Q: What does r²SCAN give for trigonal LiHgRhF₆ [P-31c]?
A: The nearest-neighbour bond length d(Rh–F) is 1.98 Å, the nearest-neighbour bond length d(Li–F) is 2.01 Å and the nearest-neighbour bond length d(Hg–F) is 2.31 Å.

Task: estimate the r2SCAN+rVV10 result for monoclinic Rb₂Pb₃Cl₈ [C2/m].
Answer: nearest-neighbour bond length d(Pb–Cl) 2.82 Å and nearest-neighbour bond length d(Rb–Cl) 3.22 Å